Simulation summary

formula, symmetry, system, method, remark, result
an extra Ir atom in organosilicate glass (SiCOH) with CH2 as a quarter of its bridges, -, "charge +1, mean over cells", r²SCAN, the glass is a bond-switching model; a saddle is unconfirmed, "Bader charge of Ir at the highest-energy point of the migration path 0.39 e; total magnetic moment at the transition state of migration 0.0 μ_B; d_min(Ir–X), X = any atom, migration saddle point 1.92 angstrom; saddle-point strain energy of the amorphous network during migration 1.89 eV"
amorphous InGaO_x (In/Ga = 2/1), -, "O atom (bonded to 2 In and 2 Ga; 2.70 Å from the defect) at interstitial H (charge -1; as H on metal; nearest metals Ga at 1.7 Å, In at 2.2 Å, In at 2.8 Å, Ga at 2.9 Å and Ga at 3.1 Å)", r²SCAN, "such values missed their lab check; a learned potential made the glass; the structure isn't a minimum in HSE06; usually not the lowest form at this charge; the sign means little, as η is near 1", electric quadrupole coupling constant C_Q of the O-17 nucleus 2.91 MHz; asymmetry parameter η of the electric field gradient tensor 0.96
polar o-HfO₂ co-doped on the cation sublattice with Ba (3.12%) and Ta (6.25%), -, "zero pressure, one Hf₂₉Ta₂BaO₆₄ SQS", r²SCAN+rVV10, -, average effective coordination number of Ta 6.7; average length of bonds to Ta 2.050 angstrom; average effective coordination number of Hf 6.7; average length of bonds to Hf 2.132 angstrom; average effective coordination number of Ba 7.0; average length of bonds to Ba 2.482 angstrom
a-InGaZnO₄ model prepared by cooling at 270 K/ps, -, "O atom (neighbours In at 2.05 Å (which has 5 O), Zn at 2.09 Å (5 O), In at 2.11 Å (5 O), In at 2.45 Å (6 O)), pristine, quenched model 6, 1 eV broadening, energies calibrated against the measured ZnO peak", LAK with a full core hole on r²SCAN geometries, such values missed their lab check; a learned potential made the glass, "E_onset (O K-edge, σ = 0.25 Mb) 531.49 eV; intensity-weighted mean energy of the O K-edge absorption (528–548 eV) 538.29 eV; 1st peak energy in O K-XANES (of 3 peaks) 532.8 eV; photon energy of O K-edge absorption peak 2 of 3 534.8 eV; photon energy at the 3rd of 3 O K-edge absorption maxima 539.7 eV"
ScAl, Pm3̄m, "vacancy-mediated Y diffusion, begun from Y on an Al site and an Al vacancy, lowest pair configuration with Y relocated to an Sc site", r²SCAN, -, "Q_Bader(Y), lowest-energy state 1.23 e; magnetic moment of Y in the lowest-energy state 0.08 μ_B; relaxation volume in the lowest-energy state 17.3 Å3; d_min(Y-Al) in the lowest-energy configuration 2.95 angstrom; d_min(Y-Sc) in the lowest-energy configuration 3.20 angstrom"
clean Ni(111) single-crystal surface, -, "ordered monolayer of the thiol C11H25NS (R-SH → RS* + ½ H2, R = 11-aminoundecyl), packing density 3.85 molecules/nm², 1 per supercell", optB88-vdW on rev-vdW-DF2 geometries, not checked against measurements; noisy by about 0.05 eV, work function of the bare surface 5.39 eV
clean Ge(001)-2×1, -, "reaction Si2H6(g) → Si2H5* + H* (dissociative adsorption; Si2H5 goes to the Ge atom and H to the B atom) at the two atoms of one dimer (bare Ge and bare B), 2.56 nm² cell", transition-state theory on HSE06-D3(BJ)//r²SCAN+rVV10, r2SCAN+rVV10 missed its lab check on barriers; a barrierless path may exist; one fragment hasn't reached its own site, "log10[k(300 °C)/s⁻¹], starting from the adsorbed state 11.1; log10[k(400 °C)/s⁻¹], starting from the adsorbed state 11.4; log10[k(500 °C)/s⁻¹], starting from the adsorbed state 11.6"
gaseous In(allyl)Me2, -, name: (allyl)dimethylindium, binary-encounter-Bethe (BEB) theory on G0W0 levels//ωB97X-D3(BJ), this method missed its lab check, total electron ionization (EI) cross-section maximum 19.7 Å²
reaction WOCl4(g) + 2 Zn(C2H5)2(g) → W(s) + 2 ZnCl2(g) + 3/2 C2H4(g) + 2 C2H6(g) + CO(g) + H2(g), -, -, rev-vdW-DF2, "this method missed its lab check, putting depositions too far uphill", "reaction energy from total electronic energies -0.03 eV; reaction free energy ΔG(T = 200 °C, p_i = 1 bar for each gas) -3.11 eV; reaction free energy ΔG(T = 300 °C, p_i = 1 bar for each gas) -3.68 eV; reaction free energy ΔG(T = 400 °C, p_i = 1 bar for each gas) -4.25 eV"
aluminum nitride (AlN), -, "Zn-on-Al substitution complexed with a Be-on-Al substitution (ZnAl–BeAl), charge +1, spin 3/2, about Cs symmetry, nucleus: N with 3 Al at 1.89 Å, with the most spin", PBEsol on HSE06 geometries, "a lower, rearranged state exists; a state with opposed spins is lower; the ground state is unsure; not a gapped ground state in this method", isotropic hyperfine parameter A_iso of ¹⁴N 5.63 MHz; dipolar hyperfine coupling T of ¹⁴N (A∥ = A_iso + 2T) 9.77 MHz; quadrupolar coupling constant C_Q for nitrogen-14 4.72 MHz; local spin population from Voronoi analysis 0.648 electrons
aqueous species Ru(C₂H₇NO)₂(H₂O)₂²⁺, -, "octahedral, singlet, ligand bound by 2 alcohol OH and 2 amine N, protonated at coordinated alcohol O ×2; ligand, in any protonation state: ethanolamine", ωB97M-V/SMD//B3LYP-D4 with 12 explicit outer waters, -, total outer-water charge (IAO) 0.37 e
amorphous In-Ga-Zn oxide (In:Ga:Zn = 1:1:4), -, "Zn atom (bonded to 4 O at 1.95 to 1.99 Å), defect-free, quenched sample 6", r²SCAN with semicore states, such values missed their lab check; a learned potential made the glass, ⁶⁷Zn NMR quadrupolar coupling parameter C_Q 14.0 MHz